Calculated properties

Calculations on Ni substituting for Ru at the Σ5 (210)[001] symmetric tilt grain boundary in CsCl-type RuAl (substituting for Ru 2.8 Å from the boundary plane, one solute atom per 1.19 nm²) with DFT-r2SCAN (remark: not checked against measurements) yield a solute binding energy relative to a substitutional site in bulk RuAl, negative if bound of 0.13 eV.